Calculations on BrCl5Cs2KMo in I4mm with revTPSS (remark: doubtful: it includes the strain energy of another functional's geometry) yield an excess enthalpy over a mechanical mixture of Fm-3m Cs2KMoBr6 and Fm-3m Cs2KMoCl6 of 64.32 meV/atom.
Calculations on Br4Cl2Cs2KMo in I4/mmm with revTPSS (remark: doubtful: it includes the strain energy of another functional's geometry) yield an excess enthalpy over a mechanical mixture of Fm-3m Cs2KMoBr6 and Fm-3m Cs2KMoCl6 of 1.939 meV/atom.